First-principles data

Li₆BiSb in Pmmn, 2 + 2 superlattice by DFT (r2SCAN) (remark: doubtful) -> effective mass of electrons 0.35 m0
BeHgS₂ in P4̄m2 by DFT (LDA) -> effective mass of electrons 0.16 m0
diamond (C), -0.8% uniaxial strain along [001] by GLLB-SC -> effective mass of electrons 0.38 m0 [measured: unstrained C (diamond, Fd-3m): electron mass 0.386 m_e (single crystal, conductivity, time-resolved cyclotron resonance)]
rock-salt CsF in Fm-3m by DFT (r2SCAN) -> effective mass of electrons 0.42 m0